First-principles data

## V_O defect in amorphous Sn-Zn oxide, Sn/Zn = 1/2, site average
HSE06 (relaxed in HSE06) results
remark: a learned potential made the glass; not checked against measurements; the RPA puts such levels lower in energy; some of its traps are shallow in r2SCAN, and may ionise in a larger cell
(0/2+) transition level below the conduction band: 0.05 eV
position of the +2/0 charge-state transition below the conduction band bottom, once each charge state has taken any downhill hop: -0.04 eV
+2/0 charge transition level below the conduction-band edge, without any site change between charge states: 0.22 eV

## an extra Ni atom in amorphous Nb2O5, charge +2, mean over cells
DD-PBE0 on r2SCAN geometries results
remark: not checked against measurements; a learned potential made the glass
migration barrier over 10 Å from the lowest-energy site: 1.22 eV

## 3.0×10²¹ cm⁻³ S-doped SiC (polytype 4H, P63mc, Si-site dopant fraction 6.25%), periodic neutral impurity centers of C1h symmetry, pseudo-cubic site with a first shell of 4 C, pristine r2SCAN lattice vectors, non-SOC calculation
TASK on r2SCAN geometries results
remark: not checked against measurements
doping-induced energy shift of the fourth-lowest CBM-derived level: 0.272 eV
spectral weight of the fourth-lowest split conduction-band-edge level: 10 %

## HCOOH* + I* → HCOO* + HI* on Mo(110) (5.3 I/nm² precoverage), slab area 1.12 × 10⁻¹⁴ cm² per cell
r2SCAN+rVV10//rev-vdW-DF2 results
remark: the same calculation in rev-vdW-DF2 missed its lab check on clean surfaces' barriers; the layer rearranges into a higher form than its reference, and a lower one may exist
activation energy relative to the separately adsorbed reactants: 1.65 eV
activation barrier for the back reaction starting from separately adsorbed products: 0.80 eV
ΔΔE_TS (covered − clean, each vs. gas phase): 2.03 eV

## the reaction CH3CH(CH3)OH* → CH3C(CH3)OH* + H* on Rh(111) precovered with 9.9 F per nm², 1.01 nm² cell
harmonic transition-state theory on r2SCAN+rVV10//rev-vdW-DF2 results
remark: the same calculation in rev-vdW-DF2 missed its lab check on clean surfaces' barriers; the barrier may be too high, as the path starts above the reactants' lowest state; only an estimate, as no saddle converged; the slab's lower magnetic state isn't used; may be too fast, as any rise to the separated fragments isn't counted
log10 of the forward rate coefficient in s⁻¹ at 200 °C: 2.3
log10 of the forward rate coefficient in s⁻¹ at 300 °C: 4.2
log10 of the forward rate coefficient in s⁻¹ at 400 °C: 5.5

## fluorinated monoclinic ZrO2(001), with 7.5 bridging F per nm², C atom (in C3H9Si; bonded to 3 H and Si; C-Si 1.86 Å; one of 2 alike) of reacted SiMe3Cl (split into C3H9Si (on O) and Cl (on Zr)), coverage 0.93 per nm²
r2SCAN+rVV10 results
remark: other products may be lower
bond length d(C-H): 1.09 Å
Δz above the uppermost heavy atom of the adsorbate-free surface: 2.5 Å

## Si4O5N2 on Si(001), Si dangling bond (backed by three Si, a model of the Pb1 centre) near the interface, 1.0 Å into the Si from interface 2, total charge +1, reaction: Si-H → H in one of that atom's back bonds
DFT-r2SCAN results
remark: one path at one site in one model; the bonds that change differ from those named; the same calculation in HSE06 missed its lab check
energy of the transition state relative to the neutral passivated site alone and a hole at the valence-band edge of Si: 2.01 eV
final-state energy vs. neutral passivated site plus a hole at EV of Si: 1.60 eV

## Al2O3/In0.5Ga0.5As(110) with Ga_As near the interface, 0.7 Å into the In0.5Ga0.5As from interface 1, the upper (110) face of In0.5Ga0.5As against Al2O3, at a site bonded to 1 Al + 2 Ga + 1 In
TASK results
remark: one site in one model; one charge is only metastable; includes a wider rearrangement of the stack; the same calculation in HSE06 missed its lab check
thermodynamic charge transition level ε(+2/+1) referenced to the In0.5Ga0.5As valence band maximum: -0.35 eV
thermodynamic charge transition level ε(+1/0) referenced to the In0.5Ga0.5As valence band maximum: -0.12 eV

## free-standing Hf0.5Zr0.5O2 slab (parent phase: polar orthorhombic Pca21, orientation: (001), cation layers: 6), polar axis c, Hf and Zr in alternating planes, 1×2 cell, with 2 OH⁻ on the positive face and 2 H⁺ on the negative face, doped with 2 In for Hf and 1 O vacancy per 53 Å² cell, dopants in the outermost cation layer at the positive face
r2SCAN on r2SCAN+rVV10 geometries results
remark: not checked against measurements; includes a lasting rearrangement of the host
dopant solution energy per In atom, bixbyite In2O3 consumed and monoclinic HfO2 released: 0.007 eV per In

## isolated Ti adatom at the B-type step (triangular microfacet) on Au(111)
transition-state theory on PBEsol with r2SCAN+rVV10's prefactor results
remark: the same calculation in r2SCAN+rVV10 missed its lab check on barriers; the adatom is metastable, as it's lower once it enters or rearranges the surface; only a scale, as the barrier is under 3 kT
single-path rate of terrace migration by hopping at 250 °C: 2e+11 s⁻¹
single-path rate of terrace migration by hopping at 400 °C: 3.8e+11 s⁻¹

## gaseous TeO, name: tellurium monoxide
binary-encounter-Bethe (BEB) theory on G0W0 levels//ωB97X-D3(BJ) results
remark: not checked against measurements
total electron-impact ionization cross section at 70 eV: 6.47 Å²
total electron-impact ionization cross section at 100 eV: 6.20 Å²
total electron-impact ionization cross section at 200 eV: 4.83 Å²
total electron-impact ionization cross section at 500 eV: 2.80 Å²
total electron-impact ionization cross section at 1000 eV: 1.69 Å²

## amorphous In-Zn mixed oxide with a molar In-to-Zn ratio of 1:2, Zn atom (bonded to 4 O at 1.97 to 2.04 Å), melt-quench model no. 5, without defects
LAK on r2SCAN geometries results
remark: such values missed their lab check; a learned potential made the glass
C_Q (e²qQ/h) of ⁶⁷Zn: 21.5 MHz